Simulation summary

crystal & system & functional & remark & energy change on adsorption of the intact molecule (negative if bound) [eV] \\
\hline
bare (0001) face of ruthenium & tetrakis(tert-butoxo)hafnium adsorbed on a full inhibitor layer of acetylacetone (enol) (bound by Hacac → C5H7O2* + ½ H2; 2.5 per nm²), A = 1.57 nm² per cell & r2SCAN+rVV10 & not checked against measurements & -1.21 \\
amorphous Al2O3 with 7.2 OH per nm² & tetrakis(dimethylamido)molybdenum adsorbed on a full inhibitor layer of acetylacetone (enol) (bound by Hacac + OH* → C5H7O2* + H2O; 3.6 per nm²), 1.11 nm² cell & optB88-vdW//r2SCAN+rVV10 & not checked against measurements; one patch of a glass that a learned potential made; the slab has a lower form & -0.89 \\